Ag₂NiCuAl₆ in Amm2 was studied in PET-OMat-S (machine-learned potential), where its average volume per atom equals 15 Å^3/atom. YRu in Pm3̄m (-2.25% [111] uniaxial strain) was studied in WC, where its average volume per atom equals 19 Å^3/atom.